Simulation summary

At the HSE06 hybrid DFT level, the (10$\bar{1}$) facet of monoclinic Ba$_{3}$B$_{6}$O$_{11}$F$_{2}$ (P2$_{1}$) (outermost layer 3 O, subsurface O, from the bulk band edges) shows a conduction band minimum below the vacuum level of 0.52 eV.
According to r²SCAN+rVV10 with HSE06 band edges, N replacing Se in rhombohedral CdAlAsSe (R3m) has a (1-/0) thermodynamic transition level above the valence band edge of 0.07 eV and a (1-/0) thermodynamic transition level below the conduction band edge of 1.93 eV.